Calculated properties

alpha-Al2O3 (R-3c), Zn on Al's site next to Zr on Al's site, in its lowest form at each charge / HSE06 (remark: the supercell may bias an open shell's anisotropy; not checked against measurements) / change in formation energy at a hydrostatic volume change of -1.5% (charge +1, Fermi level at the valence band top) 393 meV / change in formation energy at a hydrostatic volume change of +1.5% (charge +1, Fermi level at the valence band top) -385 meV / change in formation energy at -2% biaxial strain in the (001) plane (charge +1, Fermi level at the valence band top) 946 meV / change in formation energy at +2% biaxial strain in the (001) plane (charge +1, Fermi level at the valence band top) -728 meV / change in formation energy at -1% strain under uniaxial stress along [100] in the most favourable orientation (charge +1, Fermi level at the valence band top) 156 meV / change in formation energy at +1% strain under uniaxial stress along [100] in the most favourable orientation (charge +1, Fermi level at the valence band top) -147 meV